First-principles data

DFT-PBE gives CdHgSTe (P2) (+1.5% biaxial strain in the (100) plane) a longest Cd bond length in the first coordination shell of 2.648 Å and an out-of-plane strain ε_⊥ for the (100) orientation of -1.222 %.

DFT (r2SCAN) predicts that Mg2NiCd2Zn (F222) (-1% uniaxial strain along [100]) has a longest Cd bond length in the first coordination shell of 3.493 Å and a strain averaged over the two transverse directions of 0.327 %.

DFT-PBEsol predicts that Mg3Cd4SeTe6 (Cm, no. 8) (-1% (001) biaxial strain) has a longest Cd bond length in the first coordination shell of 2.799 Å and an out-of-plane strain ε_⊥ for the (001) orientation of 1.205 %.

DFT (r2SCAN) predicts that CdSnO3 (Pnma) has a longest Cd bond length in the first coordination shell of 2.835 Å.

DFT (r2SCAN) gives Mg6CdZnO8 (P2/m, no. 10) (+1% (010) biaxial strain) a longest Cd bond length in the first coordination shell of 2.289 Å and an out-of-plane strain ε_⊥ for the (010) orientation of -0.526 %.

DFT (r2SCAN) gives Hg3Cd3STe5 (Pmmm, no. 47) a longest Cd bond length in the first coordination shell of 3.131 Å.

r2SCAN+D3(BJ) gives Mg2CdSn5O8 (Pm) (at 4 GPa) a longest Cd bond length in the first coordination shell of 2.266 Å and a volumetric change of -8.152 %.

DFT-PBE predicts that Cd3Ga2SnO8 (Cm, no. 8) (+1% (100) biaxial strain) has a longest Cd bond length in the first coordination shell of 2.736 Å and an out-of-plane strain ε_⊥ for the (100) orientation of -0.929 %.